Calculated properties

Within an index that was given by hand, IrBi3 (space group Im-3) (gap: HSE06) (remark: with an index that was given by hand) is found to have a mask ΔBF between two pitches of 9.1 nm, a thickness for OD 3 at 193 nm of 61 nm, a dense-line contrast of the mask of 94.9 % and a 193 nm refractive index (RI) of the film of 1.40.
Within HSE06, SrGe2 (strontium germanide) (space group Pnma) is found to have a calculated direct gap Eg^dir of 0.99 eV.
MgW3O9 (space group P-3m1) was studied in r2SCAN, where its E_form equals -2.27 eV/atom.
EuCo9Si2 (europium cobalt silicide) (space group I41/amd) was studied in r2SCAN, where its atomic volume equals 12.4 A^3/atom.